Calculated properties

1. AgORb (I4/mmm, no. 139), -0.5% biaxial strain in the (100) plane: PBE0@PBE computed smallest direct gap 3.708 eV
2. ordered In₀.₅Ga₀.₅S (P3m1, no. 156): PBE+D3(BJ) computed band gap 0.95 eV